First-principles data

With hybrid DFT (HSE06), we obtain for Mn substituting for Co in CoPt3 (P-6m2) (1 in 9) a DOS within ~0.4 eV of EF of 0.540 states/eV per atom, an electron spin polarization in an energy window around EF of -12.58 % and a largest local magnetic moment (spin contribution) of 4.177 μB. Calculations on the (11-20) rhombohedral Cs4ZnAs2 surface (R-3m) (12.3 Å film) with hybrid DFT (HSE06) yield a surface energy σ of 0.20 J m-2. Calculations on triclinic InAlGa2P2Sb2 (P1) with DFT-PBEsol yield a mean atomic volume of 25.3 A^3/atom. With DFT-PBEsol, we obtain for vanadium substituting for tantalum (8-fold site) in monoclinic Ta2NbW4 (Cm) (1 in 8) an energy of substitution of 0.10 eV.